Computed values

Within GGA-PBEsol, BaAuO4 in P-1 (remark: doubtful: it relaxed to a cell whose proportions differ from the given one's by over 8%) is found to have a static permittivity of 12. Within GGA-PBEsol, monoclinic TiCrNaS4 in Cm (under 10 GPa) is found to have a volume of 16 Å³/atom.